Calculated properties

Calculations on K2Mg3Ga3 (R3m) (+1.12% shear strain between [11-20] and [1-100]) with DFT-PBEsol yield an electronic density of states near the Fermi level (within about 0.2 eV) of 0.315 states/eV per atom, a strain energy Es of 0.101 meV per atom and a τ_shear of 0.117 GPa.
With DFT-PBEsol, we obtain for Sc3NSe3 (P-62m) ([11-20] axis strained uniaxially by -1.5%) an electronic density of states near the Fermi level (within about 0.2 eV) of 0.071 states/eV per atom, a strain energy Es of 1.646 meV per atom and a σ (uniaxial, tension positive) of -1.719 GPa.
With PBE+D3(BJ), we obtain for VPtSSe3 (P3m1) (under +3% shear between [1-100] and [0001]) an electronic density of states near the Fermi level (within about 0.2 eV) of 0.462 states/eV per atom, a spin polarization around the Fermi energy of 76.66 %, a max. atomic spin moment ms of 1.265 Bohr magnetons, a strain energy Es of 1.492 meV per atom and a τ_shear of 0.784 GPa.
Calculations on Sr2RuNbO6 (I4/m) (biaxial ε∥ = -3%, (001) plane) with DFT-PBE yield an electronic density of states near the Fermi level (within about 0.2 eV) of 0.309 states/eV per atom, a spin polarization around the Fermi energy of -88.30 %, a max. atomic spin moment ms of 0.761 Bohr magnetons, a strain energy Es of 22.78 meV per atom and an average in-plane stress (σxx + σyy)/2 (tensile > 0) of -9.685 GPa.
Calculations on Fe2Pt3Ni3 (P4mm) (biaxial ε∥ = +2%, (001) plane) with DFT-PBEsol yield an electronic density of states near the Fermi level (within about 0.2 eV) of 0.962 states/eV per atom, a spin polarization around the Fermi energy of -52.63 %, a max. atomic spin moment ms of 3.051 Bohr magnetons, a strain energy Es of 7.928 meV per atom and an average in-plane stress (σxx + σyy)/2 (tensile > 0) of 4.928 GPa.
With BLYP, we obtain for CuIn2SnO6 (P-6m2) (biaxial ε∥ = +1%, (0001) plane) an electronic density of states near the Fermi level (within about 0.2 eV) of 0.505 states/eV per atom and a max. atomic spin moment ms of 0.000 Bohr magnetons.
Calculations on AgWO3 (Pm-3m) with WC yield an electronic density of states near the Fermi level (within about 0.2 eV) of 0.225 states/eV per atom.
With DFT-PBEsol, we obtain for La2TiScO6 (P4/mmm) (at the lattice parameters of La2TiFeO6) an electronic density of states near the Fermi level (within about 0.2 eV) of 0.337 states/eV per atom.
In the lab, MnCo2Si (L21, Fm-3m) at ambient pressure shows an ordered moment of 3.6 μB (for Mn). With DFT-PBE, we obtain for Heusler MnCo2Si (at 7.5 GPa) an electronic density of states near the Fermi level (within about 0.2 eV) of 0.306 states/eV per atom, a mean Fermi velocity ⟨vF⟩ of 5.101 10⁵ m/s, a spin polarization around the Fermi energy of 99.66 % and a max. atomic spin moment ms of 2.870 Bohr magnetons.
With DFT-PBE, we obtain for a nanosheet of VSnSe3S (isotropic in-plane strain of +0.8%) an electronic density of states near the Fermi level (within about 0.2 eV) of 0.413 states/eV per atom, a spin polarization around the Fermi energy of 54.33 % and a max. atomic spin moment ms of 1.133 Bohr magnetons.
With DFT (r2SCAN), we obtain for NiAgCu2 (I-4m2) ([110] axis strained uniaxially by +2.4%) an electronic density of states near the Fermi level (within about 0.2 eV) of 0.434 states/eV per atom, a mean Fermi velocity ⟨vF⟩ of 6.061 10⁵ m/s, a strain energy Es of 2.334 meV per atom and a σ (uniaxial, tension positive) of 2.453 GPa.
With DFT (r2SCAN), we obtain for Ge7Sn (Cm) (remark: doubtful) an electronic density of states near the Fermi level (within about 0.2 eV) of 0.011 states/eV per atom.